According to r2SCAN+rVV10, an unsupported 6-cation-layer slab model of the rutile (P42/mnm) TiO2 (100) surface ((2×2) surface cell of 54 Å², 3 H2O adsorbed per side) (remark: not checked against measurements) has a tensile surface stress along the 5.90 Å in-plane lattice vector (compression negative) of 1.34 N/m, a surface stress τ transverse to the 5.90 Å unit-cell edge (τ > 0 tensile) of -0.70 N/m and a shear surface stress abs(f12) (axis 1 along the 5.90 Å lattice vector) of 0.01 N/m.